Simulation summary

crystal  system  functional  remark  ¹⁷O QCC (C_Q) [MHz]  asymmetry parameter of the nuclear quadrupole interaction
InGaZnO4 in the amorphous phase  O atom (bonded to 1 In, 2 Ga and 1 Zn; 2.98 Å from the defect) at interstitial H (charge -1; as H on metal; nearest metals Ga at 1.8 Å, In at 2.0 Å, Ga at 2.9 Å, In at 2.9 Å and In at 3.0 Å)  r2SCAN meta-GGA  such values missed their lab check; a learned potential made the glass; usually not the lowest form at this charge  3.39  0.66